DFT results

Compound	Symmetry	Method	Volume [Å³ per atom]
Cd<sub>2</sub>SSe	R3m	DFT-PBEsol	26.5
Hf8FeCoZn2	I4/mmm	r²SCAN+rVV10	18.4